Calculated properties

r²SCAN+rVV10 gives the Sn(100) [I41/amd]/ZnSnF6(01-12) [R-3] interface a d_min (film–substrate) of 2.59 Å and an interface dipole Δ of -1.61 eV.
r²SCAN+rVV10 predicts that the Ta(110) [Im-3m]/CaZn2As2(0001) [P-3m1] interface has a d_min (film–substrate) of 2.59 Å and an interface dipole Δ of 1.14 eV.
r²SCAN+rVV10 predicts that the ZrSiSe(001) [P4/nmm]/GeTe(11-20) [R3m] interface (remark: this method failed a lab check: work of separation) has an ideal work of separation (W_sep) of 0.330 J m⁻².
r²SCAN+rVV10 gives the CuAu3(100) [Pm-3m]/Au(100) [Fm-3m] interface, coincidence cell 2 an ideal work of separation (W_sep) of 3.23 J m⁻², a d_min (film–substrate) of 2.78 Å and a CPD of -0.206 eV.
r²SCAN+rVV10 predicts that Immm Nb3B4(001) on Cmcm TaB(010) has an ideal work of separation (W_sep) of 7.94 J m⁻², a d_min (film–substrate) of 2.56 Å and a CPD of -0.307 eV.
r²SCAN+rVV10 gives P63/mmc Ti(0001) on I41/amd TaBO4(110) a d_min (film–substrate) of 1.96 Å and an interface dipole Δ of -0.238 eV.
r²SCAN+rVV10 predicts that I4/mmm Ca4P2O(001) on I4/mmm Sr4P2O(001) has an ideal work of separation (W_sep) of 0.676 J m⁻², a d_min (film–substrate) of 2.92 Å and an interface dipole Δ of 0.266 eV.
r²SCAN+rVV10 with HSE06 band edges predicts that Pm-3m YZn(110) on I41/amd ThSiO4(110) (remark: this method failed a lab check: a barrier's change between two metals on one substrate) has an Ec − EF at the interface of 1.34 eV and an EF − Ev at the interface of 5.46 eV.
r²SCAN+rVV10 with HSE06 band edges gives TiO2(112) [I41/amd] with a MnPt(110) [P4/mmm] overlayer (remark: this method failed a lab check: a barrier's change between two metals on one substrate) an Ec − EF at the interface of 0.454 eV and an EF − Ev at the interface of 3.14 eV.
r²SCAN+rVV10 gives RuAl(110) on LiYF4(101) (scheelite structure) (remark: this method failed a lab check: a work of adhesion's change between two substrates) a separation work of 0.490 J m⁻², an effective work of adhesion min(W_sep, 2γ_metal) of 0.489 J m⁻² and a Young–Dupré contact angle of 145 °.
r²SCAN with hybrid band edges predicts that a Ta0.7Sc0.3O1.6N0.4/GaN stack (remark: a learned potential made the glass) has a valence band discontinuity (barrier for holes from GaN into Ta0.7Sc0.3O1.6N0.4) of 0.209 eV.
r²SCAN+rVV10 predicts that P4/mmm MnPt(110) on Fm-3m ThO2(110) has a d_min (film–substrate) of 2.08 Å and an interface dipole Δ of 2.44 eV.
r²SCAN+rVV10 with HSE06 band edges gives Cu2CdGeTe4(001) [I-42m] grown on Ge(100) [Fd-3m] a VBM of Cu2CdGeTe4 relative to Ge of -0.320 eV and a CBM of Cu2CdGeTe4 relative to Ge of -0.466 eV.
r²SCAN+rVV10 with HSE06 band edges gives P42/mnm GeO2(110) on Ibam SiSe2(010) a VBM of GeO2 relative to SiSe2 of -2.87 eV and a CBM of GeO2 relative to SiSe2 of -1.77 eV.
r²SCAN+rVV10 predicts that the Ba2HfS4(001) [I4/mmm]/Si(110) [Fd-3m] interface, coincidence cell 2 has an ideal work of separation (W_sep) of 0.764 J m⁻², a d_min (film–substrate) of 2.21 Å and an interface dipole Δ of -2.40 eV.
r²SCAN+rVV10 with HSE06 band edges gives P21 HfZrO4(001) [ferroelectric hafnia (100)] on I-4 ZnGa2S4(100), fit 2 a VBM of HfZrO4 relative to ZnGa2S4 of -1.86 eV and a CBM of HfZrO4 relative to ZnGa2S4 of 0.284 eV.
r²SCAN+rVV10 with HSE06 band edges gives Ag(001) on TiO2-terminated SrTiO3(001) (cubic perovskite structure) an Ec − EF at the interface of 0.210 eV.
r²SCAN+rVV10 predicts that P63/mmc Hf2S(0001) on R-3 CaPdF6(01-12) has a d_min (film–substrate) of 1.98 Å and an interface dipole Δ of -2.39 eV.
r²SCAN+rVV10 with HSE06 band edges predicts that DyCl3(001) [Cmcm] grown on Ba3Nb2O8(01-12) [R-3m], coincidence cell 2 (remark: 4f levels left out) has a VBM of DyCl3 relative to Ba3Nb2O8 of -0.214 eV and a CBM of DyCl3 relative to Ba3Nb2O8 of -1.62 eV.
r²SCAN+rVV10 gives the HfC(100) [Fm-3m]/WSe2(0001) [P63/mmc] interface a d_min (film–substrate) of 3.08 Å and an interface dipole Δ of 0.0988 eV.
r²SCAN+rVV10 predicts that the SrPd2(100) [Fd-3m]/SrMg(100) [Pm-3m] interface has an ideal work of separation (W_sep) of 2.23 J m⁻², a d_min (film–substrate) of 2.45 Å and a CPD of 0.584 eV.
r²SCAN+rVV10 predicts that P3121 Te(10-10) on P-421m BaSe3(001), fit 2 has an ideal work of separation (W_sep) of 0.211 J m⁻², a d_min (film–substrate) of 3.11 Å and an interface dipole Δ of -0.0965 eV.
r²SCAN+rVV10 predicts that F-43m GaSb(100) on Pm-3m SrTiO3(100) has an ideal work of separation (W_sep) of 0.779 J m⁻², a d_min (film–substrate) of 2.01 Å and an interface dipole Δ of 0.666 eV.
r²SCAN+rVV10 with HSE06 band edges predicts that Pnma LaFeO3(100) on Fm-3m Li2S(110) has a VBM of LaFeO3 relative to Li2S of -0.936 eV and a CBM of LaFeO3 relative to Li2S of -1.60 eV.
r²SCAN+rVV10 with HSE06 band edges gives a bilayer with Bi2Te2S on top of GaSe (remark: this method failed a lab check: barrier for holes) a VBM of GaSe relative to Bi2Te2S of -0.707 eV.
r²SCAN+rVV10 predicts that the Cu2SnTe3(101) [Imm2]/BN(0001) [P63/mmc] interface (remark: this method failed a lab check: work of separation) has an ideal work of separation (W_sep) of 0.217 J m⁻².
r²SCAN+rVV10 gives the NbIr(101) [P4/mmm]/V3Si(100) [Pm-3n] interface an ideal work of separation (W_sep) of 4.74 J m⁻², a d_min (film–substrate) of 2.47 Å and a CPD of 0.0699 eV.
r²SCAN+rVV10 predicts that the Ta2B(101) [I4/mcm]/ZnSb2O6(100) [P42/mnm] interface has a d_min (film–substrate) of 1.93 Å and an interface dipole Δ of -2.36 eV.
r²SCAN+rVV10 gives Fm-3m SnF3(100) on I4/mmm BaO2(001) an ideal work of separation (W_sep) of 0.366 J m⁻², a d_min (film–substrate) of 2.68 Å and an interface dipole Δ of 0.579 eV.
r²SCAN+rVV10 predicts that the ThCu2P2(0001) [P-3m1]/Ag2BaGeS4(100) [I-42m] interface has an ideal work of separation (W_sep) of 0.604 J m⁻², a d_min (film–substrate) of 2.31 Å and an interface dipole Δ of 0.212 eV.
r²SCAN+rVV10 gives the TbZn(100) [Pm-3m]/BaTiF6(11-20) [R-3m] interface a d_min (film–substrate) of 2.29 Å and an interface dipole Δ of -1.26 eV.
r²SCAN with HSE06 band edges predicts that CaSi on Si(110) has an Ec − EF at the interface of 0.530 eV and an EF − Ev at the interface of 0.589 eV.